Computed values

- CoRu₃ in P6₃/mmc: r2SCAN, from the Fermi surface mean plasma frequency 4.68 eV
- Co₈Ge in I4/mmm: r2SCAN, from the Fermi surface mean plasma frequency 5.10 eV
- ZrTi₂ in P6/mmm: r2SCAN, from the Fermi surface mean plasma frequency 2.65 eV
- Fe₁₃Ga₃ in Amm2: r2SCAN, from the Fermi surface mean plasma frequency 4.48 eV
- Hf₃NbC₄ in Pm3̄m: r2SCAN, from the Fermi surface mean plasma frequency 5.14 eV
- MgTc in Pm3̄m: r2SCAN+rVV10, from the Fermi surface mean plasma frequency 6.34 eV
- Ba₃Ge₂N₂ in P2₁/m: r2SCAN+rVV10, from the Fermi surface mean plasma frequency 1.97 eV
- CaAl₂Ge₂ in P3̄m1: r2SCAN, from the Fermi surface mean plasma frequency 0.90 eV
- Hf8C3N4 in C2/m: r2SCAN, from the Fermi surface mean plasma frequency 3.85 eV
- LaHf₃N₄ in P6₃/mmc: r2SCAN, from the Fermi surface mean plasma frequency 5.10 eV
- Au₄HgIn₃ in Pmm2: r2SCAN+rVV10, from the Fermi surface mean plasma frequency 6.75 eV
- Ca2Rh3Ge in R-3m: r2SCAN, from the Fermi surface mean plasma frequency 4.21 eV